Calculated properties

Within r2SCAN+U, Na4Ni5Nb2O12 (space group P2) is found to have a density of 5.10 g/cm³ and an energy above competing phases of 91 meV/atom.

RbTaV2O8 (space group P2/c) was studied in r2SCAN+rVV10, where its energy of formation equals -2.69 eV per atom.

Within r2SCAN+rVV10, tetragonal Mg2SnSiAs4 (space group I-4, no. 82) is found to have a volume of 25.2 Å³ per atom.

orthorhombic Ca6SnO8 (space group Cmmm, no. 65) was studied in DFT-HSE06, where its theoretical band gap equals 4.72 eV.

rhombohedral Y4HfN5 (space group R-3m, no. 166) was studied in DFT-r2SCAN, where its energy of formation equals -1.96 eV per atom.

orthorhombic TiTa2Si6 (space group C222, no. 21) was studied in r2SCAN+rVV10, where its bulk modulus equals 184 GPa.

hexagonal WSi2N4 (space group P63/mmc, no. 194) was studied in DFT-r2SCAN, where its volume equals 10.5 Å³ per atom.

Within DFT-r2SCAN, MnP-type MoAs is found to have a net moment of 0.00 μB per atom.

Within r2SCAN+rVV10, tetragonal Cd7Sb2Te4 (space group P42/nmc, no. 137) is found to have a net moment of 0.00 μB per atom.

tetragonal Nd2WO6 (space group I41/acd, no. 142) was studied in DFT-HSE06 (remark: 4f levels left out), where its theoretical least direct gap equals 4.58 eV and its theoretical band gap with spin-orbit coupling equals 4.41 eV.

tetragonal Y2NiSb2 (space group I-42d, no. 122) was studied in DFT-HSE06, where its theoretical band gap equals 0.00 eV.

CsNb5O13 (space group P21/m) was studied in DFT-r2SCAN, where its density equals 4.43 g/cm³, its energy above competing phases equals 37 meV/atom and its cohesive energy equals 6.50 eV/atom.

Within HSE06+D3, rhombohedral GaSi3Se (space group R3m, no. 160) is found to have a volume of 21.4 Å³ per atom.

trigonal Hf2ZrSe6 (space group P-3m1, no. 164) was studied in r2SCAN+D4, where its bulk modulus equals 31 GPa.

The (100) surface of orthorhombic Be2AlSbTe2 (space group Cmc21, no. 36) was studied in r2SCAN+rVV10, where its surface energy equals 0.44 J/m².

Within r2SCAN+U, monoclinic YCuO2 (space group P21/m, no. 11) is found to have a bulk modulus of 106 GPa.

Within DFT-r2SCAN, monoclinic Y4MgW2O12 (space group C2/m, no. 12) is found to have a net moment of 0.00 μB per atom.

Within DFT-r2SCAN, rhombohedral Re2B3 (space group R-3m, no. 166) is found to have a shear modulus of 180 GPa and a Young's modulus of 461 GPa.

The (001) surface of Ni3SbAs (space group Pnma) was studied in RPBE (remark: on (001), next to Ni), where its barrier to splitting gaseous H2 in RPBE equals 0.44 eV, its transition-state energy for splitting H2 in RPBE equals 0.44 eV and its energy of H2's fragments side by side in RPBE equals 0.23 eV.

Within HSEsol, tetragonal Cs2PtGeO4 (space group P42/n, no. 86) is found to have an energy of formation of -1.43 eV per atom.

Within r2SCAN+rVV10, the (010) surface of monoclinic CdInO(OH)2F (space group Cm, no. 8) is found to have an ionization potential of 6.13 eV.

orthorhombic LiAl3As2S2 (space group Pmc21, no. 26) was studied in r2SCAN+rVV10, where its density equals 2.94 g/cm³, its energy above competing phases equals 27 meV/atom and its cohesive energy equals 4.15 eV/atom.

monoclinic CsAlSe2 (space group C2/c, no. 15) was studied in DFT-r2SCAN, where its bulk modulus equals 26 GPa.

Within r2SCAN+rVV10, hexagonal ordered InAs0.25P0.75 (space group P63mc, no. 186) is found to have a theoretical band gap of 0.88 eV.